Calculated properties

Formula & Symmetry & Functional & Electron density of states mass [m_e] & Effective density of conduction states at 300 K [per cm³] & Distance to the next conduction band [eV] & Hole mass [m_e] & Hole density of states mass [m_e] & Effective density of valence states at 300 K [per cm³] \\
\hline
C$_{12}$H$_{12}$CdCl$_{2}$N$_{2}$ & C2/c, No. 15 & r2SCAN+rVV10 & 9.2 & 7e+20 & 0.25 & 3.5 & 4.3 & 2.2e+20 \\